Calculated properties

Calculations on tetragonal SnSiC2 (P-4m2) (+3% biaxial strain in the (110) plane, other dimensions held) with MACE-MPA-0 (machine-learned potential) yield a lowest Γ-point phonon frequency excluding acoustic modes (imaginary reported as negative) of 199.1 cm-1. Calculations on tetragonal V2SO6 (P4_2/mnm) with PBE+U yield a calculated band gap on the k-point mesh, which may exceed the true gap (0 if below 0.1 eV) of 0.00 eV. Calculations on rhombohedral aluminum oxide (Al2O3) (R3m) (-3% biaxial strain in the (0001) plane) with PET-OMAD-S (machine-learned potential) yield a lowest Γ-point phonon frequency excluding acoustic modes (imaginary reported as negative) of 204.0 cm-1. Calculations on rhombohedral TiKPCl (R3m) (-4.5% uniaxial strain along [0001]) with PBE yield a net spin moment of 0.25 μ_B/atom.